Computed values

orthorhombic copper germanate, -1.5% uniaxial strain along [010]
functional: TPSSh
remark: not the ground state
magnetization M: 0.20 μB per atom

HgNiRhCd in F-43m, #216, on the lattice of CdRhNiIn
functional: rMS-RPBEl
magnetization M: 0.00 μB per atom

NaMnO2 in P2/c
functional: HISS
magnetization M: 0.00 μB per atom

AlB2-type manganese diboride in P6/mmm, #191, -0.75% uniaxial strain along [1-100]
functional: DFT-HSE06
magnetization M: 0.00 μB per atom
lab value: unstrained MnB2 (AlB2 type, P6/mmm): saturation moment per atom 0.0833 μB (bulk magnetic measurements)

Mn2Ge in P63/mmc, #194, +1% biaxial strain in the (0001) plane, other dimensions held
functional: DFT-PBEsol
magnetization M: 1.40 μB per atom

AgCo2Hf in P4/mmm, #123
functional: DFT (LDA)
magnetization M: 0.19 μB per atom

SnCoCdSe4 in I-4, #82
functional: DFT-r2SCAN
remark: not the ground state
magnetization M: 0.43 μB per atom

Co6MoTi in P4/mmm, #123, on the lattice of TiMoRu6
functional: vdW-DF-cx
remark: doubtful
magnetization M: 0.46 μB per atom

Cu3Au-type InNi3, -2.4% uniaxial strain along [001]
functional: r2SCAN+rVV10
magnetization M: 0.23 μB per atom

Ga2CoSe4 in I-42m, #121, -1.5% biaxial strain in the (001) plane
functional: DFT-PBEsol
magnetization M: 0.00 μB per atom

VS2 in R3m, -3.6% uniaxial strain along [1-100], other dimensions held
functional: PBEsol+SOC
magnetization M: 0.20 μB per atom

CoRh2Ru2 in Immm, #71
functional: rMS-RPBEl
magnetization M: 0.29 μB per atom